{"formula": "amorphous SiO2 surface with an OH density of 4.1 nm⁻²", "case": "tricarbonyl(trimethylenemethane)ruthenium adsorbed on a full inhibitor layer of butanoic acid (bound by nPrCOOH + OH* → C4H7O2* + H2O; 3.4 per nm²), less one molecule per cell,, 1.45 nm² of surface per supercell", "xc": "transition-state theory on r²SCAN+rVV10", "remark": "not checked against measurements; one patch of a glass that a learned potential made; the slab has a lower form; with estimated vibrations", "activation energy for molecular desorption from the Arrhenius equation at 250 °C [eV]": 0.51, "log10 of the pre-exponential factor for molecular desorption in s⁻¹ at 250 °C": 17.6, "log10 k_des (k_des in s⁻¹) for desorption of the intact molecule at 150 °C": 11.4, "log10 k_des (k_des in s⁻¹) for desorption of the intact molecule at 250 °C": 12.6}
{"formula": "NH2/NH-terminated amorphous Si3N4 (4.3 NH2/nm², 4.3 NH/nm²)", "case": "1,3-diisopropylimidazol-2-ylidene adsorbed, 2.33 nm² of surface per supercell", "xc": "transition-state theory on ωB97M-V//r²SCAN+rVV10", "remark": "not checked against measurements; one patch of a glass that a learned potential made; the slab has a lower form", "activation energy for molecular desorption from the Arrhenius equation at 250 °C [eV]": 1.05, "log10 k_des (k_des in s⁻¹) for desorption of the intact molecule at 150 °C": 5.1, "log10 k_des (k_des in s⁻¹) for desorption of the intact molecule at 250 °C": 7.5, "log10 k_des (k_des in s⁻¹) for desorption of the intact molecule at 350 °C": 9.1, "log10 k_des (k_des in s⁻¹) for desorption of the intact molecule at 450 °C": 10.2}